Simulation summary

SbSiTe3 [R-3] was studied in derived from AMSET without the carriers' screening of phonons (r2SCAN's bands fitted to HSE06's, with spin-orbit coupling), and from the phonons' Boltzmann equation (r2SCAN+rVV10), where its peak figure of merit with electrons at 300 K for the calculated lattice equals 0.062.

AgIn<sub>3</sub>P<sub>2</sub>Te<sub>2</sub> [P-4m2, no. 115] was studied in derived from AMSET without the carriers' screening of phonons (r2SCAN's bands fitted to HSE06's, with spin-orbit coupling), and from the phonons' Boltzmann equation (r2SCAN+rVV10), where its peak figure of merit with electrons at 300 K for the calculated lattice equals 0.086.

Within derived from AMSET without the carriers' screening of phonons (r2SCAN's bands fitted to HSE06's, with spin-orbit coupling), and from the phonons' Boltzmann equation (r2SCAN), Cu<sub>2</sub>MgSnTe<sub>4</sub> [I-42m, no. 121] is found to have a peak figure of merit with electrons at 300 K for the calculated lattice of 0.084.

Within derived from AMSET without the carriers' screening of phonons (r2SCAN's bands fitted to HSE06's, with spin-orbit coupling), and from the phonons' Boltzmann equation (r2SCAN+rVV10), Cd<sub>3</sub>Se<sub>2</sub>S [Cc, no. 9] is found to have a peak figure of merit with electrons at 300 K for the calculated lattice of 0.0149.

Cd<sub>4</sub>ZnSe<sub>5</sub> [R3m, no. 160] was studied in derived from AMSET without the carriers' screening of phonons (r2SCAN's bands fitted to HSE06's, with spin-orbit coupling), and from the phonons' Boltzmann equation (r2SCAN+rVV10), where its peak figure of merit with electrons at 300 K for the calculated lattice equals 0.0193.

Hg<sub>4</sub>BeIn<sub>2</sub>Te<sub>8</sub> [I-4m2, no. 119] was studied in derived from AMSET without the carriers' screening of phonons (r2SCAN's bands fitted to HSE06's, with spin-orbit coupling), and from the phonons' Boltzmann equation (r2SCAN+rVV10), where its peak figure of merit with electrons at 300 K for the calculated lattice equals 0.108.

Within derived from AMSET without the carriers' screening of phonons (r2SCAN's bands fitted to HSE06's, with spin-orbit coupling), and from the phonons' Boltzmann equation (r2SCAN+rVV10), defect chalcopyrite HgGa<sub>2</sub>Te<sub>4</sub> is found to have a peak figure of merit with electrons at 300 K for the calculated lattice of 0.171.

Within derived from AMSET without the carriers' screening of phonons (r2SCAN's bands fitted to HSE06's, with spin-orbit coupling), and from the phonons' Boltzmann equation (r2SCAN+rVV10), rhombohedral Al4C3 [R-3m] is found to have a peak figure of merit with electrons at 300 K for the calculated lattice of 0.0164.

BeZnSn<sub>2</sub>As<sub>4</sub> [I-4, no. 82] (temperature: 300) was studied in derived from AMSET without the carriers' screening of phonons (r2SCAN's bands fitted to HSE06's, with spin-orbit coupling), and from the phonons' Boltzmann equation (r2SCAN), where its peak figure of merit with electrons at 300 K for the calculated lattice equals 0.0312.